crystal, space group, case, theory, remark, result
MgCdZn2O4, Amm2, uniaxial [010] strain of -0.8%, PBEsol, "doubtful: differences from other cells or methods may come from unequal k-meshes, smearings or other settings", effective mass of electrons 0.17 m_0
TaTe4, P4/mcc, -, PBEsol, -, K0 40 GPa